HSE06 on r²SCAN geometries predicts that an O atom (bonded to 1 In and 2 Zn at 1.92 to 2.33 Å) in a-InGaZnO4 (cooling rate 3 K/ps) (defect-free quenched configuration #2) (remark: such values missed their lab check; a learned potential made the glass) has an oxygen-17 quadrupolar coupling C_Q of 1.53 MHz.